formula	case	theory	remark	result
amorphous Al2O3 with 7.2 OH per nm²	reaction O-H* + AlMe2(OiPr) → O-AlMe2* + iPrOH (AlMe2(OiPr) = isopropoxodimethylaluminium) at a full inhibitor layer of acetylacetone (enol) (bound by Hacac + OH* → C5H7O2* + H2O; 3.6 per nm²), less one molecule per cell,, 1.11 nm² cell, gas at 10 Pa	transition-state theory on optB88-vdW//r²SCAN+rVV10	not checked against measurements; from a constrained structure, not a true saddle; one patch of a glass that a learned potential made; the slab has a lower form; with estimated vibrations	log10(net TOF / s⁻¹) at 150 °C, without competing reactions 4.4; log10(net TOF / s⁻¹) at 250 °C, without competing reactions 4.3; log10(net TOF / s⁻¹) at 350 °C, without competing reactions 4.2
amorphous SiO2 with 4.1 OH per nm²	reaction [C2H3O2]* + Ru(acac)2(CO)2 → [C2H3O2]Ru(acac)2(CO)* + CO (Ru(acac)2(CO)2 = bis(acetylacetonato)dicarbonylruthenium) at a full inhibitor layer of acetic acid (bound by AcOH + OH* → C2H3O2* + H2O; 3.4 per nm²), less one molecule per cell,, 1.45 nm² cell, gas at 10 Pa	transition-state theory on r²SCAN+rVV10	not checked against measurements; an unconfirmed saddle; one patch of a glass that a learned potential made; the separated products may be too high; the slab has a lower form; with estimated vibrations	log10(net TOF / s⁻¹) at 150 °C, without competing reactions -23.1; log10(net TOF / s⁻¹) at 250 °C, without competing reactions -19.4; log10(net TOF / s⁻¹) at 350 °C, without competing reactions -16.8
bare Ru(0001)	reaction [C2H3O2]* + RuCp2 → C5H5* + [C2H3O2]Ru(C5H5)* (RuCp2 = bis(cyclopentadienyl)ruthenium) at a full inhibitor layer of acetic acid (bound by AcOH → C2H3O2* + ½ H2; 7.6 per nm²), 1.57 nm² cell, gas at 10 Pa	transition-state theory on r²SCAN+rVV10	not checked against measurements; from a constrained structure, not a true saddle; the final products' energy is unknown; with estimated vibrations	log10(net TOF / s⁻¹) at 150 °C, without competing reactions -67.0; log10(net TOF / s⁻¹) at 250 °C, without competing reactions -54.2; log10(net TOF / s⁻¹) at 350 °C, without competing reactions -45.6
clean W(110) surface	reaction MoCp2H2 → MoH(C5H5)2* + H* (MoCp2H2 = bis(cyclopentadienyl)dihydridomolybdenum) at a full inhibitor layer of bis(dimethylamino)dimethylsilane (bound by SiMe2(NMe2)2 → SiC4H12N* + C2H6N*; 1.3 per nm²), lateral cell area 1.48 nm², under 10 Pa of gas	transition-state theory on rev-vdW-DF2//r²SCAN+rVV10	not checked against measurements; assumes that the H is carried off; from a constrained structure, not a true saddle; the inhibitors move aside, over an unknown barrier; the top may be a constrained point on the way into the layer; with estimated vibrations	log10(net TOF / s⁻¹) at 150 °C, without competing reactions -19.2; log10(net TOF / s⁻¹) at 250 °C, without competing reactions -15.7; log10(net TOF / s⁻¹) at 350 °C, without competing reactions -13.3
bare Mo(110)	reaction Mo(NtBu)2(NMe2)2 → Mo(NtBu)(NMe2)2* + NtBu* (Mo(NtBu)2(NMe2)2 = bis(tert-butylimido)bis(dimethylamido)molybdenum) at a full inhibitor layer of acetic acid (bound by AcOH → C2H3O* + O* + ½ H2; 3.9 per nm²), 1.54 nm² cell, gas at 10 Pa	transition-state theory on r²SCAN+rVV10	not checked against measurements; an unconfirmed saddle; the inhibitors move aside, over an unknown barrier; the product can fall back, so it assumes a further step that takes 1 s; with estimated vibrations	log10(net TOF / s⁻¹) at 150 °C, without competing reactions -11.5; log10(net TOF / s⁻¹) at 250 °C, without competing reactions -10.6; log10(net TOF / s⁻¹) at 350 °C, without competing reactions -11.4
bare Cu(111)	reaction [C5H7O2]* + Hf(NEtMe)4 → NEtMe* + [C5H7O2]Hf(NEtMe)3* (Hf(NEtMe)4 = tetrakis(ethylmethylamido)hafnium) at a full inhibitor layer of acetylacetone (enol) (bound by Hacac → C5H7O2* + ½ H2; 2.7 per nm²), 1.48 nm² cell, gas at 10 Pa	transition-state theory on optB88-vdW//r²SCAN+rVV10	not checked against measurements; from a constrained structure, not a true saddle; the product can fall back, so it assumes a further step that takes 1 s; with estimated vibrations	log10(net TOF / s⁻¹) at 150 °C, without competing reactions -8.1; log10(net TOF / s⁻¹) at 250 °C, without competing reactions -9.4; log10(net TOF / s⁻¹) at 350 °C, without competing reactions -10.5
NH₂/NH-terminated amorphous Si₃N₄ (4.3 NH₂/nm², 4.3 NH/nm²)	reaction N-H* + MoCp2H2 → N-MoH(C5H5)2* + H2 (MoCp2H2 = bis(cyclopentadienyl)dihydridomolybdenum) at a full inhibitor layer of acetylacetone (enol) (bound by Hacac + NH2* → C5H7O2* + NH3; 3.4 per nm²), lateral cell area 1.16 nm², under 10 Pa of gas	transition-state theory on optB88-vdW//r²SCAN+rVV10	not checked against measurements; from a constrained structure, not a true saddle; its edge-sharing tetrahedra may be unusually reactive; its electronic state is in doubt; one patch of a glass that a learned potential made; the final products' energy is unknown; the slab has a lower form; with estimated vibrations	log10(net TOF / s⁻¹) at 150 °C, without competing reactions -68.7; log10(net TOF / s⁻¹) at 250 °C, without competing reactions -55.9; log10(net TOF / s⁻¹) at 350 °C, without competing reactions -47.2
amorphous Ta₂O₅ with 4.7 OH per 100 Å² of surface	reaction [C4H9S]* + Ru(tmm)(CO)3 → [C4H9S]Ru(tmm)(CO)2* + CO (Ru(tmm)(CO)3 = tricarbonyl(trimethylenemethane)ruthenium) at a full inhibitor layer of butanethiol (bound by BuSH + OH* → C4H9S* + H2O; 3.1 per nm²), less one molecule per cell,, lateral cell area 1.27 nm², under 10 Pa of gas	transition-state theory on rev-vdW-DF2//r²SCAN+rVV10	not checked against measurements; an unconfirmed saddle; one patch of a glass that a learned potential made; the slab has a lower form; with estimated vibrations	log10(net TOF / s⁻¹) at 150 °C, without competing reactions -15.3; log10(net TOF / s⁻¹) at 250 °C, without competing reactions -12.7; log10(net TOF / s⁻¹) at 350 °C, without competing reactions -10.8
clean TiN (100) facet	reaction [C4H9S]* + MoOF4 → F* + [C4H9S]MoOF3* at a full inhibitor layer of butanethiol (bound by BuSH → C4H9S* + ½ H2; 5.6 per nm²), lateral cell area 1.78 nm², under 10 Pa of gas	transition-state theory on optB88-vdW//r²SCAN+rVV10	not checked against measurements; from a constrained structure, not a true saddle; in the adsorbed product the ligand only bridges to the surface; its electronic state is in doubt; other bonds change too; the adsorbed precursor is ionized, so this holds only at about one per cell; the product can fall back, so it assumes a further step that takes 1 s; the reference layer relaxed to a lower form; the top may be a constrained point on the way into the layer; with estimated vibrations	log10(net TOF / s⁻¹) at 250 °C, without competing reactions -7.1; log10(net TOF / s⁻¹) at 400 °C, without competing reactions -7.2; log10(net TOF / s⁻¹) at 550 °C, without competing reactions -8.4
hydroxylated (1̄11) surface of monoclinic ZrO₂, with 4.5 bridging OH groups per nm²	reaction O-H* + HfCl4 → O-HfCl3* + HCl at a full inhibitor layer of (dimethylamino)trimethylsilane (bound by SiMe3(NMe2) + H* → SiC3H9* + C2H7N; 3.0 per nm²), lateral cell area 1.33 nm², under 10 Pa of gas	transition-state theory on HSE06-D3(BJ)//r²SCAN+rVV10	not checked against measurements; a higher saddle may lie on the way; from a constrained structure, not a true saddle; the separated products may be too high; the true top may be higher; with estimated vibrations	log10(net TOF / s⁻¹) at 150 °C, without competing reactions -17.7; log10(net TOF / s⁻¹) at 250 °C, without competing reactions -13.9; log10(net TOF / s⁻¹) at 350 °C, without competing reactions -11.3
amorphous HfO₂ with 6.7 OH per 100 Å² of surface	reaction OH* + HCOOH → O2CH* + H2O, lateral cell area 1.19 nm², under 10 Pa of gas	transition-state theory on optB88-vdW//r²SCAN+rVV10	r2SCAN+rVV10 missed its lab check on sticking probabilities; an upper limit; no saddle was found; one patch of a glass that a learned potential made	log10(net TOF / s⁻¹) at 150 °C, without competing reactions 4.6; log10(net TOF / s⁻¹) at 250 °C, without competing reactions 4.5; log10(net TOF / s⁻¹) at 350 °C, without competing reactions 4.5; log10(net TOF / s⁻¹) at 450 °C, without competing reactions 4.5
amorphous TiO₂ with 4.1 OH per 100 Å² of surface	reaction O-H* + RuCpEt(CO)2 → O-Ru(C5H5)(CO)2* + C2H6 (RuCpEt(CO)2 = dicarbonyl(cyclopentadienyl)(ethyl)ruthenium), lateral cell area 1.46 nm², under 10 Pa of gas	transition-state theory on ωB97M-V//r²SCAN+rVV10	r2SCAN+rVV10 missed its lab check on sticking probabilities; one patch of a glass that a learned potential made	log10(net TOF / s⁻¹) at 150 °C, without competing reactions -2.4; log10(net TOF / s⁻¹) at 250 °C, without competing reactions -2.3; log10(net TOF / s⁻¹) at 350 °C, without competing reactions -2.1; log10(net TOF / s⁻¹) at 450 °C, without competing reactions -2.0